First-principles data

DFT (PBE) run on Pr11Cr4In9 (Cmmm) finished: volume = 27.7 Å³/atom